First-principles data

| Formula | Symmetry | System | Functional | Remark | Result |
|---|---|---|---|---|---|
| PF on Co(0001) | - | - | optB88-vdW//rev-vdW-DF2 | the same calculation in rev-vdW-DF2 missed its lab check | formation energy E_f with respect to gaseous HF, PH3 and H2 -1.87 eV |
| O-site vacancy in an amorphous InGaZnO4 model cooled at 3 K/ps | - | mean over sites, Fermi level at the conduction band minimum, against ½O2 | DD-PBE0 | a learned potential made the glass; not checked against measurements; some of its traps are shallow in r2SCAN, and may ionise in a larger cell | defect formation energy E^f[X^q] for q = 0 3.56 eV |
| atomic O adsorbed on Mo(110) precovered with 12.5 CO per nm² | - | 1.12 nm² cell | RPBE//rev-vdW-DF2 | the same calculation in rev-vdW-DF2 missed its lab check on clean surfaces | reaction energy of formation from gaseous H2O and gaseous H2 -0.04 eV; E_ads − E_ads(clean surface), positive if weaker 1.36 eV |
| atomic Rh adsorbed on Rh(111) precovered with 9.9 AlF per nm² | - | 1.01 nm² cell | optB88-vdW//rev-vdW-DF2 | the same calculation in rev-vdW-DF2 missed its lab check on clean surfaces | formation energy with respect to Rh(s) -0.51 eV; E_ads − E_ads(clean surface), positive if weaker -1.98 eV |
| COH(ads) on Al3Sc(111) with Al/Sc termination | - | - | optB88-vdW//rev-vdW-DF2 | the same calculation in rev-vdW-DF2 missed its lab check | formation energy E_f with respect to gaseous CH4, H2O and H2 2.04 eV |
| Si atom adsorbed on Ru(0001) at an O precoverage of 11.8 nm⁻² | - | A = 1.02 nm² | r2SCAN+rVV10//rev-vdW-DF2 | the same calculation in rev-vdW-DF2 missed its lab check on clean surfaces | reaction energy of formation from gaseous SiH4 and gaseous H2 -0.01 eV; E_ads − E_ads(clean surface), positive if weaker 1.29 eV |
| CH3C(O)CC(CH3)O surface species on a RuAl(100) slab with aluminum termination | - | - | optB88-vdW//rev-vdW-DF2 | the same calculation in rev-vdW-DF2 missed its lab check | formation energy E_f with respect to gaseous CH4, H2O and H2 2.69 eV |
| one absorbed water molecule (undissociated or split into a hydroxyl pair) in an amorphous oxide with cation ratio In:Ga:Zn = 1:3:6 | - | mean over sites beside voids, Fermi level at the conduction band minimum, against water vapour | HSE06 (relaxed in HSE06) | a learned potential made the glass; not checked against measurements, and a related check on crystals missed; without dispersion | formation energy (charge 0, as two hydroxyls) -0.99 eV; formation energy (charge 0, as a whole molecule) -0.54 eV |
| Ni(CH2CCH2) adsorbed at the Ni-terminated (100) face of δ-Ni2Si, with axes b < a < c | - | - | r2SCAN+rVV10//rev-vdW-DF2 | the same calculation in rev-vdW-DF2 missed its lab check | ΔEf (vs. Ni(s), CH4(g), H2(g)) 3.15 eV |
| SiCl2CH3 surface species on a TaSi2(10-12) slab with silicon termination | - | - | RPBE//rev-vdW-DF2 | the same calculation in rev-vdW-DF2 missed its lab check | reaction energy of formation from gaseous CH4, SiH4, HCl and H2 -1.13 eV |
| interstitial oxygen in amorphous indium gallium zinc oxide (In:Ga:Zn = 1:4:1) | - | at a site where it rests at charge 0 as a peroxide ion, with O bonded to Ga at 1.92 Å, Ga at 1.95 Å, and O bonded to Zn at 2.07 Å, In at 2.25 Å, Fermi level at the conduction band minimum, against ½O2 | HISS | a learned potential made the glass; not checked against measurements, and a related check on crystals missed; one site in one model | defect formation energy E^f[X^q] for q = 0 0.53 eV; defect formation energy E^f[X^q] for q = -2 -3.10 eV |
| CHCHCH(ads) on NiSi(111) with Ni/Si termination | - | - | r2SCAN+rVV10//rev-vdW-DF2 | the same calculation in rev-vdW-DF2 missed its lab check | reaction energy of formation from gaseous CH4 and gaseous H2 2.62 eV |
| an interstitial N2 molecule in amorphous In-Ga-Zn oxide (In:Ga:Zn = 2:3:1) | - | at a site beside a void where it rests at charge 0 as an N2 molecule, with N bonded to no metal, and N bonded to no metal, Fermi level at the conduction band minimum, against N2 gas | HISS | a learned potential made the glass; not checked against measurements; without dispersion; one site in one model | defect formation energy E^f[X^q] for q = 0 1.39 eV |
| Ir(EtCp) adsorbed on Ir(111) | - | - | rev-vdW-DF2 | this method missed its lab check | ΔEf (vs. Ir(s), CH4(g), H2(g)) 5.80 eV |
| single Cl-for-O substitution in an amorphous oxide with cation composition In:Ga:Zn = 10:1:1 | - | O site, original bond lengths 1.86 Å (Ga) and 2.18, 2.24, 2.28 Å (In), Fermi energy at the CBM, relative to ½Cl2 and ½O2 | HISS | a learned potential made the glass; not checked against measurements; one site in one model; includes a lasting rearrangement of the glass | defect formation energy E^f[X^q] for q = +1 2.06 eV |
| CH3C(C)NC(ads) on CoAl(110) with Al/Co termination | - | - | r2SCAN+rVV10//rev-vdW-DF2 | the same calculation in rev-vdW-DF2 missed its lab check; the energy of spin polarization is rev-vdW-DF2's; the program warned about an electronic state; the slab's lower magnetic state isn't used | formation energy E_f with respect to gaseous CH4, NH3 and H2 5.21 eV |
| interstitial H near the interface of amorphous HfO2 on amorphous SiO2 | - | 5.5 Å into the amorphous HfO2 from interface 2, bonded to 1 O at charge +2, bonded to 3 Hf at charge -1, Fermi level at the VBM of amorphous HfO2, against H2 molecules | HISS | one site in one model; not checked against measurements | E^f (q = +1) -4.20 eV; E^f (q = -1) 5.02 eV |
| N_O in amorphous In-Zn oxide (In:Zn = 1:2) | - | EF = EC, relative to ½N2 and ½O2, O site with Zn neighbors at 1.88, 1.92, 1.94 and 2.12 Å in the pristine host | HISS | a learned potential made the glass; not checked against measurements, and a related check on crystals missed; one site in one model | defect formation energy E^f[X^q] for q = +1 5.84 eV; defect formation energy E^f[X^q] for q = -1 4.12 eV |
| interstitial N2 molecule in amorphous In-Ga-Zn oxide (In:Ga:Zn = 3:1:1) | - | vs. gas-phase N2, Fermi level set to the CB edge, site by a void, relaxed structure for q = 0: N2 molecule, zero metal coordination on each N | r2SCAN | a learned potential made the glass; not checked against measurements; without dispersion; one site in one model | defect formation energy E^f[X^q] for q = 0 0.76 eV |
| adsorbed CCHCHC on the Mo–Si-terminated t-MoSi2(110) surface (t = tetragonal) | - | - | optB88-vdW//rev-vdW-DF2 | the same calculation in rev-vdW-DF2 missed its lab check | reaction energy of formation from gaseous CH4 and gaseous H2 4.13 eV |
| N_O in amorphous In-Zn oxide (In:Zn = 5:1) | - | O site, original bond lengths 2.07 Å (Zn) and 2.16, 2.19, 2.33 Å (In), Fermi energy at the CBM, relative to ½N2 and ½O2 | HSE06 | a learned potential made the glass; not checked against measurements, and a related check on crystals missed; one site in one model | defect formation energy E^f[X^q] for q = -1 4.15 eV |
| CH2NC(CH3)NC adsorbed on Co/Si-terminated CoSi(100) | - | - | optB88-vdW//rev-vdW-DF2 | the same calculation in rev-vdW-DF2 missed its lab check | formation energy E_f with respect to gaseous CH4, NH3 and H2 4.90 eV |
| an O vacancy holding one H in amorphous In-Zn oxide (In:Zn = 1:5) | - | mean over 7 sites with 4 Zn around the site, Fermi level at the conduction band minimum, against ½O2 and ½H2 | HSE06 | a learned potential made the glass; not checked against measurements; some of its traps are shallow in r2SCAN, and may ionise in a larger cell | defect formation energy E^f[X^q] for q = -1 4.73 eV |
| CH3CH2CH(ads) on Al-terminated CuAl2(001), θ phase | - | - | optB88-vdW//rev-vdW-DF2 | the same calculation in rev-vdW-DF2 missed its lab check | reaction energy of formation from gaseous CH4 and gaseous H2 1.46 eV |
| single N-for-O substitution in an amorphous oxide with cation composition In:Ga:Zn = 3:2:1 | - | O site, original bond lengths 1.97 Å (Ga) and 2.12, 2.19, 2.22 Å (In), Fermi energy at the CBM, relative to ½N2 and ½O2 | HSE06 | a learned potential made the glass; not checked against measurements, and a related check on crystals missed; one site in one model | defect formation energy E^f[X^q] for q = +1 5.80 eV; defect formation energy E^f[X^q] for q = -1 4.13 eV |
| PtCp adsorbed on Si-terminated PtSi(011) (axes b < a < c) | - | - | r2SCAN+rVV10//rev-vdW-DF2 | the same calculation in rev-vdW-DF2 missed its lab check | ΔEf (vs. Pt(s), CH4(g), H2(g)) 5.32 eV |
| Hf(NH3)I3 adsorbed on Hf/N-terminated HfN(100) | - | - | RPBE//rev-vdW-DF2 | the same calculation in rev-vdW-DF2 missed its lab check; the program warned about an electronic state | ΔEf [Hf(s), HI(g), NH3(g), H2(g) reference] -5.85 eV |
| an interstitial O2 molecule in amorphous In-Ga oxide (In:Ga = 2:1) | - | at a site beside a void where it rests at charge 0 as a triplet O2 molecule, with O bonded to Ga at 2.33 Å, and O bonded to In at 2.41 Å, Fermi level at the conduction band minimum, against O2 gas | HSE06 | a learned potential made the glass; not checked against measurements, and a related check on crystals missed; without dispersion; one site in one model | defect formation energy E^f[X^q] for q = 0 2.05 eV; defect formation energy E^f[X^q] for q = -1 0.80 eV |
| Cl_O in amorphous In-Ga oxide (In:Ga = 1:2) | - | O site, d(O–Ga) = 1.94, 1.97 Å and d(O–In) = 2.19 Å in the pristine structure, EF = E_CBM, chemical potentials from ½Cl2 and ½O2 | DD-PBE0 | a learned potential made the glass; not checked against measurements; one site in one model | defect formation energy E^f[X^q] for q = +1 1.73 eV |
| cobalt disilicide (CoSi2) | Fm-3m, #225 | V_Co[0] center | RPBE on r2SCAN geometries | not checked against measurements | formation energy relative to bulk Co 2.05 eV |
| interstitial N2 molecule in amorphous In-Ga-Zn oxide (In:Ga:Zn = 2:1:3) | - | vs. gas-phase N2, Fermi level set to the CB edge, site by a void, relaxed structure for q = 0: N2 molecule, zero metal coordination on each N | HISS | a learned potential made the glass; not checked against measurements; without dispersion; one site in one model | defect formation energy E^f[X^q] for q = 0 0.80 eV |
| cyclo-CCHCH(O)CHCHCH adsorbed on W(110) | - | - | rev-vdW-DF2 | this method missed its lab check | formation energy E_f with respect to gaseous H2O, CH4 and H2 4.01 eV |